* triclinic tetrathiafulvalene (C6H4S4), at 1.5 gigapascals: r2SCAN+rVV10 theoretical smallest valence-to-conduction band gap at the same k-point 1.675 eV
* monoclinic BeCu2ZrS4 [C2, #5]: PBEsol energy per atom referenced to the I-42m atomic arrangement -2.232 meV atom⁻¹
* Cr2GaC MAX phase, +2% strain applied along the [0001] axis: LAK electronic DOS in a window of about ±0.2 eV centered on the Fermi energy 0.617 states/eV per atom
* monoclinic Ba2ZnO2Cl2 [C2/m, #12]: HSE06 (remark: doubtful: two programs disagree under PBEsol) theoretical VBM–CBM gap 5.4 eV